Calculated properties

With rev-vdW-DF2, we obtain for the reaction SiCl* → Cl* + Si* on Ru/Si-terminated CsCl-type RuSi(110) precovered with 14.4 Si per nm² (0.97 nm² cell) (remark: the barrier may be too high, as the path starts above the reactants' lowest state; the saddle has no imaginary mode on a rigid slab; the surface itself rearranges) a transition-state Si–Cl bond length for the bond being broken of 2.47 Å, a net adsorbate charge at the transition state from Bader analysis of -0.24 e and a zero-point vibrational energy correction to the forward reaction barrier of -0.04 eV.
Calculations on a single Co adatom on Mo(110) with Ga in a quarter of its top layer with RPBE (remark: not checked against measurements; the added element's arrangement is assumed) yield an E_d (hopping, easiest direction) of 0.713 eV and an exchange diffusion barrier with a surface atom of 0.743 eV.
Calculations on gaseous In2(C7H16NO)2(tBu)4 (C7H16NO has SMILES CC(C)(C)NCCC[O-]) (from the crystal with space group C2/c, 4 formula units per primitive cell, hypothetical packing copied from the Ga analogue, an ordered model of a disordered crystal) with rev-vdW-DF2 yield a dipole moment of 1.49 D, a ⟨In–O⟩ of 2.203 Å and a ⟨In–C⟩ of 2.232 Å.
Calculations on a Ge3≡Ge• dangling bond near the GeO₂/Ge(001) interface (1.5 Å into the Ge from interface 2, total charge 0, reaction: Ge• + HCl → Ge-Cl + H) with DFT-HSE06 (remark: one path at one site in one model; the released atom ends up bonded, not free; an end point may not be fully relaxed; the path dips below its start; the reactants have a lower arrangement; not checked against measurements) yield a total-energy change from initial to final state of 0.01 eV.
Calculations on a Zn atom (neighbours O at 1.88, 1.90 and 1.96 Å; nearest metal Zn at 2.58 Å; 2.14 Å from the defect) with the most spin in its sphere at an O vacancy holding one H (charge 0; as H on metal; the missing O was bonded to 1 In and 3 Zn; nearest metals Zn at 1.6 Å, In at 2.1 Å, Zn at 2.1 Å, Zn at 2.1 Å and Zn at 3.1 Å) in indium zinc oxide (amorphous, 1 In per 3 Zn) with HSE06 on r²SCAN geometries (remark: a learned potential made the glass; it may ionize in a larger cell; this form is never the stable one in HSE06) yield a s-orbital spin population in the atom's PAW sphere of 0.034 electrons, a n_p↑ − n_p↓ within the atomic PAW sphere of 0.049 electrons and a d-projected spin population within the atomic PAW sphere of 0.010 electrons.
With DFT-r2SCAN, we obtain for Ti-doped tetragonal Hf₀.₂₅Zr₀.₇₅O₂ (P42/nmc) with 6.25% of the cation sites substituted (stress-free, Zr₂₃Hf₇Ti₂O₆₄ SQS supercell, one configuration) (remark: not checked against measurements) a shortest edge length of the pseudo-cubic unit cell of 5.075 Å, a length of the middle pseudocubic axis of 5.077 Å and a longest pseudocubic lattice parameter of 5.232 Å.
With DFT-HSE06, we obtain for the B-Si pair (B_Al–Si_Al) in AlN (charge 0, spin 1/2, about C1 symmetry, nucleus: Al with 4 N at 1.89 to 1.92 Å, 3.11 Å from the atom with the most spin) an e²qQ/h of ²⁷Al of 2.06 MHz, an EFG asymmetry parameter η of 0.85, a local spin population from Voronoi analysis of 0.014 electrons, a s-orbital spin population in the atom's PAW sphere of 0.002 electrons, a N_p↑ − N_p↓ in the atom's PAW sphere of 0.003 electrons and a d-orbital spin population in the atom's PAW sphere of 0.002 electrons.
With HSE06 on r²SCAN geometries, we obtain for a Ga atom (bonded to 5 O; 3.75 Å from the defect) at an O vacancy holding one H (charge +1; as H on metal; the missing O was bonded to 4 In; nearest metals In at 2.2 Å, In at 2.2 Å, In at 2.4 Å, In at 2.6 Å and In at 3.6 Å) in indium gallium oxide (amorphous, 2 In per 1 Ga) (remark: such values missed their lab check; a learned potential made the glass) a nuclear quadrupole coupling constant C_Q of ⁷¹Ga of 12.1 MHz.
With r²SCAN molecular dynamics, we obtain for the B recoil in BN (space group F-43m, no. 216) (PKA bonded to 4 N, 184-atom supercell, T = 0 K, recoil about 3° off [110] and 38° from the direction to a bonded neighbor, impact parameter 0.1 Å with the B atom 2.5 Å ahead) a greatest distance of the primary recoil atom from its original site for an initial kinetic energy of 29.7 eV of 3.16 Å, a greatest distance of the primary recoil atom from its original site for an initial kinetic energy of 32.6 eV of 3.36 Å, a greatest distance of the primary recoil atom from its original site for an initial kinetic energy of 35.7 eV of 3.44 Å, a greatest distance of the primary recoil atom from its original site for an initial kinetic energy of 42.8 eV of 3.57 Å, a greatest distance of the primary recoil atom from its original site for an initial kinetic energy of 51.4 eV of 3.65 Å and a greatest distance of the primary recoil atom from its original site for an initial kinetic energy of 61.6 eV of 3.77 Å.
Calculations on an O atom (bonded to 2 In and 1 Ga; 2.94 Å from the defect) at an O vacancy holding one H (charge -1; as H on metal; the missing O was bonded to 3 In and 1 Ga; nearest metals Ga at 1.6 Å, In at 1.8 Å, In at 2.3 Å, In at 2.7 Å and In at 3.4 Å) in amorphous In-Ga-Zn oxide (In:Ga:Zn = 3:1:1) with DFT-r2SCAN (remark: such values missed their lab check; a learned potential made the glass; metals trap two of the electrons, and in HSE06 such forms are almost never as stable as charge +1) yield a NQCC C_Q for ¹⁷O of 5.63 MHz and an EFG asymmetry parameter η of 0.76.
With r²SCAN+rVV10//rev-vdW-DF2, we obtain for adsorbed HCHO → adsorbed CH₂ + adsorbed O on Ir(111) bearing 2.5 Me-amd ligands per nm² (1.61 nm² cell, Me-amd: N,N'-dimethylacetamidinate) (remark: the same calculation in rev-vdW-DF2 missed its lab check on clean surfaces' barriers; the clean surface's value is doubtful; the clean surface's cell may differ in width) an E_TS(covered) − E_TS(clean), both relative to the gas phase of 0.11 eV.
With DFT-r2SCAN, we obtain for a Ga atom (bonded to 4 O at 1.84 to 1.87 Å) in gallium zinc oxide (amorphous, 5 Ga per 1 Zn) (defect-free, melt-quenched sample 4) (remark: such values missed their lab check; a learned potential made the glass) a nuclear quadrupole coupling constant C_Q of ⁷¹Ga of 14.7 MHz and an EFG asymmetry parameter η of 0.18.
Calculations on the Mg-Cu pair (Mg_Hf–Cuᵢ) in monoclinic HfO₂ (charge +2, spin 1/2, about C1 symmetry, nucleus: Hf with 7 O at 2.06 to 2.18 Å, 2.17 Å from the atom with the most spin) with DFT-HSE06 yield a local spin population from Voronoi analysis of -0.011 electrons, a N_p↑ − N_p↓ in the atom's PAW sphere of -0.001 electrons and a d-orbital spin population in the atom's PAW sphere of -0.011 electrons.
Calculations on the gas-phase reaction Ru(cyclo[CHCHCHCHN])(EtCp) + SiH(OSiH3)3 → RuH(cyclo[CHCHCHCHN]) + Si(OSiH3)3(cyclo[C(CH2CH3)CHCHCHCH]) (second reactant: a molecular model of a hydride; surface modeled: silica) with PBE0-D3(BJ)//ωB97X-D3(BJ) (remark: not checked against measurements) yield a TS enthalpy at 298 K relative to separated reactants (singlet pathway, step 1 of 2) of 78.1 kJ/mol.
With DFT-PBEsol, we obtain for interstitial N diffusion in θ-Al₂O₃ (space group C2/m, no. 12) (path: the lowest for long-range travel along one line, charge -1) (remark: not checked against measurements) a migration energy ΔE_m of 0.91 eV, a migration volume (positive if pressure raises the barrier) of -1.8 Å³, a slope of migration energy vs. tensile biaxial strain in the (001) plane of 80 meV/% and a strain coefficient of the migration energy under uniaxial tension along [100] of 57 meV/%.
Calculations on CN(ads) → C(ads) + N(ads) on Ti₅Si₃(0001) with Si/Ti termination with r²SCAN+rVV10//rev-vdW-DF2 (remark: not checked against measurements; run without spin, with rev-vdW-DF2's change with spin added; the program warned about an electronic state; an adsorbed atom has sunk below the surface) yield a ΔE of reaction with adsorbates at infinite separation of -5.32 eV.
With r²SCAN with half a core hole, we obtain for an O atom (neighbours Zn at 2.00 Å (which has 4 O), In at 2.10 Å (6 O), In at 2.22 Å (6 O), In at 2.22 Å (6 O)) in InGaZnO₄ quenched into the amorphous state at 270 K ps⁻¹ (defect-free, melt-quenched sample 6, broadened by 1 eV, energy scale aligned to the experimental peak of ZnO) (remark: such values missed their lab check; a learned potential made the glass) an E_onset (O K-edge, σ = 0.25 Mb) of 531.94 eV, a centre of gravity of the oxygen K-edge X-ray absorption spectrum over 528–548 eV of 538.51 eV, a location of the 1st of 2 maxima in the O K-edge absorption cross-section of 534.0 eV and a photon energy of O K-edge absorption peak 2 of 2 of 538.2 eV.
With DFT-r2SCAN, we obtain for Ge on the Si site (Ge_Si) in Ni₃Si (space group Pm-3m, no. 221) (remark: not checked against measurements) a Ge impurity formation energy, referenced to bulk Ge and bulk Si of 0.80 eV.
With r²SCAN + T-matrix and Boltzmann transport, we obtain for Ni on Si's site in diamond cubic Si (space group Fd-3m) (charge -1, 1 unpaired electron, no free-carrier scattering) (remark: this method missed its lab check on dopants that give free carriers; leaves out scattering by the defect's spin or reorientation; rough, as it's largely extrapolated to long waves; rough, as its electronic state depends on the k-points; sensitive to a small gap between the defect's levels) a phonon thermal conductivity at room temperature and a defect density of 1 × 10²¹ cm⁻³ of 11.9 W/m·K.
Calculations on the etch step COF2(g) → COF (near the surface, with no covalent bond to it) + F (on 3 Mo) (COF2 breaking its C-F bond) on single-layer MoS₂ with 1 of every 16 top-layer S atoms removed (1.40 nm² slab model) with r²SCAN+rVV10 (remark: not checked against measurements) yield an intrinsic activation barrier (referenced to the adsorbed reactants) of 1.60 eV, a barrier height relative to the separated reactants of 1.33 eV, an activation energy of the reverse reaction of 0.57 eV and an overall activation barrier ΔE‡ (largest uphill difference between any state and a subsequent one) of 1.60 eV.
Calculations on the prereaction complex for gas-phase formation of Sn(OH)₄ and CH₄ from Sn(CH₃)(OH)₃ and H₂O by protonolysis (total electron spin 0) with ωB97X-D3(BJ) yield a length of the Sn–C bond that is cleaved in the reaction of 2.10 Å, a Mayer bond order of the reaction's scissile Sn–C bond of 1.08, a length of the H–O bond that is cleaved in the reaction of 0.97 Å, a Mayer bond order of the reaction's scissile H–O bond of 0.95, a Sn–O distance (bond formed in the reaction) of 2.48 Å and a tin-oxygen bond order from Mayer analysis for the bond that the reaction forms of 0.33.
With PBE0-D3(BJ)/SMD//B3LYP-D4, we obtain for Si–O bond cleavage in SiH₃-OH by H2O in the aqueous phase (associative pathway in pure water, 3 extra explicit H2O) (remark: this method missed its lab check) a Gibbs free energy of the reactant complex relative to the separated reactants at 25 °C of 7.2 kJ/mol, a G_rel of the intermediate (adduct, 25 °C, separated reactants as reference) of 85.6 kJ/mol and a Gibbs free energy change from the separated reactants to the product complex at 25 °C of 7.1 kJ/mol.
With DFT-r2SCAN, we obtain for an O atom (bonded to 2 Ga and 2 Zn; 2.80 Å from the defect) at an O vacancy (charge 0; the missing O was bonded to 2 Ga and 1 Zn; nearest metals Ga at 1.4 Å, Ga at 1.5 Å, Zn at 2.1 Å, Zn at 3.1 Å and Ga at 3.1 Å) in gallium zinc oxide (amorphous, 2 Ga per 1 Zn) (remark: not checked against measurements; a learned potential made the glass; with the core hole its sign may differ) an initial-state ΔBE(O 1s) vs. the O mean in the defect-free film of 0.18 eV and a ΔE_B(O 1s, initial state) with respect to the same site in the defect-free cell of 0.20 eV.
With RPBE//rev-vdW-DF2, we obtain for Al(CH₂CHCH₂)I₂(ads) → Al(CH₂CHCH₂)I(ads) + I(ads) on Al-terminated NiAl(100) a forward activation barrier from the adsorbed reactant of 0.11 eV and an energy of the activated complex relative to the reactant in the gas phase of -2.11 eV.